r²SCAN gives Mg$_3$Tb$_2$Si$_3$O$_{12}$ (I4$_1$/acd) a ρ$_{calc}$ of 5.19 g/cm3 and a decomposition energy ΔE$_d$ (compound minus competing phases) of 10 meV/atom.
r2SCAN+rVV10 predicts that BaNbN2 (P4/nmm) has a spectral width of the hyperbolic region of 0.00 eV, a chroma √(a*² + b*²) of 40, a lightness L* of 63, an a* of 13, a CIELAB b* of 38 and a smallest principal plasma frequency ħω_p of 3.25 eV.
HSE gives potassium niobium tungsten oxide (KNbWO$_6$) (Ima2) a magnetic moment per atom of 0.00 Bohr magnetons per atom.
r²SCAN predicts that MgIrAl$_2$ intermetallic (P4$_2$/mnm) has a root-mean-square Fermi speed ⟨v_F²⟩^(1/2) of 2.68 10⁵ m/s.
HSE predicts that double perovskite TaLa$_2$LiO$_6$ has a calculated VBM–CBM gap of 5.63 eV.
r2SCAN+rVV10 gives IrSbTe (P2$_1$3) a ρ$_{calc}$ of 11.06 g/cm3, a decomposition energy ΔE$_d$ (compound minus competing phases) of -100 meV/atom and a cohesive energy per atom of 4.78 eV/atom. In the lab, it shows a density of 11.2 g/cm³ (pyrite type, 298 K, ordered, X-ray density).
r2SCAN+rVV10 gives γ-MnS (P63mc) a formation energy of -1.10 eV/atom. As measured, MnS (Fm-3m) has a formation enthalpy of -207.1 kJ/mol (298 K, HF solution calorimetry).
GGA-PBE predicts that chalcopyrite magnesium germanium diarsenide has a ρ$_{calc}$ of 4.02 g/cm3, a decomposition energy ΔE$_d$ (compound minus competing phases) of 20 meV/atom and a cohesive energy per atom of 3.06 eV/atom.
r²SCAN gives Y$_2$H$_2$O (P$\bar{3}$m1) an electron-phonon resistivity at 300 K of 16.5 micro-ohm cm.
r²SCAN gives ScCuAu intermetallic (Cmcm) a ρ$_{calc}$ of 9.80 g/cm3, a cohesive energy per atom of 4.34 eV/atom and a Fermi-level density of states of 0.452 per eV per atom.
r²SCAN predicts that Bi$_2$LuO$_4$Br (P4/mmm) has a magnetic moment per atom of 0.00 Bohr magnetons per atom.
GGA-PBEsol gives CoNiBe$_2$ intermetallic (Fm$\bar{3}$m) a magnetic moment per atom of 0.00 Bohr magnetons per atom.